Simulation summary

the reaction RuOF4* → RuF4* + O* on Ru(0001) precovered with 23.6 B per nm², 1.02 nm² cell by harmonic transition-state theory on RPBE//rev-vdW-DF2 (remark: it may split as it lands; the layer has a lower arrangement that the search missed; the surface itself rearranges; the layer rearranges into a higher form than its reference, and a lower one may exist; the search may have missed a lower arrangement of the layer; may be too fast, as any rise to the separated fragments isn't counted; further bonds break past the saddle) => log10 of the forward rate constant in s⁻¹ at 200 °C 11.2, log10 of the forward rate constant in s⁻¹ at 300 °C 11.4, log10 of the forward rate constant in s⁻¹ at 400 °C 11.6